Simulation summary

O vacancy with added F near the interface of orthorhombic Hf0.5Zr0.5O2(100) on amorphous SiO2, 0.3 Å from interface 1, on the orthorhombic Hf<sub>0.5</sub>Zr<sub>0.5</sub>O<sub>2</sub> side by TASK (remark: one site in one model; one charge is only metastable; the same calculation in HSE06 missed its lab check) => ε(+1/0) − E<sub>VBM</sub> (orthorhombic Hf<sub>0.5</sub>Zr<sub>0.5</sub>O<sub>2</sub>) 5.82 eV, ε(+1/-1) − E<sub>VBM</sub> (orthorhombic Hf<sub>0.5</sub>Zr<sub>0.5</sub>O<sub>2</sub>) 5.48 eV